DFT results

| crystal | symmetry | system | functional | remark | result |
|---|---|---|---|---|---|
| 4H-SiC(0001) with 1 ML OH (one per top Si) | - | reaction O-H* + ZnEt2 → O-ZnEt* + C2H6 (first ligand exchange), slab area 0.98 nm² per cell | r²SCAN+rVV10 | not checked against measurements; on the hexagonally stacked one of this polytype's two terraces | pre-reaction adsorption energy (negative = energetically favorable) -0.52 eV; energy of reaction ΔEr (reactants and products both separated) -1.79 eV; E(adsorbed products before desorption) − E(separated reactants) -2.07 eV; ΔE_des (gaseous product) 0.28 eV |
| A-La2O3 | - | La-site Sb, charge +1, spin 1/2, about C3v symmetry, nucleus: O with 4 La at 2.35 to 2.48 Å, 3.99 Å from the atom with the most spin | DD-PBE0 on HSE06 geometries | this charge is never the stable one | isotropic hyperfine parameter a for ¹⁷O -1.68 MHz; anisotropic part b of the ¹⁷O hyperfine interaction (A∥ = a_iso + 2b) -1.20 MHz; ¹⁷O quadrupole coupling constant -0.58 MHz; atomic spin population (Voronoi partitioning) 0.012 electrons |
| reaction Ni(CH3CH(CH2)NC(CH3)NCH(CH3)CH3)* → Ni* + CH3CH(CH2)NC(CH3)NCH(CH3)CH3* on Ni/Si-terminated NiSi(010) (axes b < a < c) | - | - | RPBE//rev-vdW-DF2 | this method puts whole depositions too far uphill; may include a sideways shift of the top layer, which this method favours | reaction energy at infinite separation of the adsorbed species -0.19 eV |
| HfZrO4 | Pc | Al on Hf's site, net spin 1 μB at charge 0 and 0 μB at charge -1 | HSE06 + one-dimensional multiphonon theory | the same atoms are lower as another defect; the host also self-traps holes; from an extrapolated curve; near or past the s-wave limit, so it only shows fast capture; such values missed their lab check badly, and real capture can be far faster | hole capture cross-section σp at 300 K via direct multiphonon emission, defect charge q = -1 before capture 2.2e-13 cm²; hole capture cross-section σp at 150 K via direct multiphonon emission, defect charge q = -1 before capture 4.7e-13 cm²; hole capture cross-section σp at 450 K via direct multiphonon emission, defect charge q = -1 before capture 1.4e-13 cm²; Cp (300 K, direct multiphonon capture, defect charge q = -1 before capture) 1.6e-06 cm³/s; Ea(σp) near 300 K, q = -1 before capture -0.03 eV |